Computed values

triclinic AmB₂ClO₄ (space group #2) by r2SCAN -> effective DOS Nv (T = 300 K) 1.6e+21 cm^-3, splitting between the top valence band and the next same-spin band 0.01 eV, E_VBM − E_VBM(opposite spin) 1.11 eV
monoclinic Nb₂O₈Pu (space group #12) by r2SCAN -> effective DOS Nv (T = 300 K) 2.6e+20 cm^-3, splitting between the top valence band and the next same-spin band 0.03 eV, E_VBM − E_VBM(opposite spin) 0.33 eV
monoclinic AlCrFeO₄ (space group #15) by r2SCAN+U -> effective DOS Nv (T = 300 K) 5.6e+20 cm^-3, splitting between the top valence band and the next same-spin band 0.01 eV, E_VBM − E_VBM(opposite spin) 1.22 eV
rhombohedral Fe₂O₆ScTi (space group #146) by r2SCAN+U -> effective DOS Nv (T = 300 K) 2.1e+21 cm^-3, splitting between the top valence band and the next same-spin band 1.77 eV, E_VBM − E_VBM(opposite spin) 1.23 eV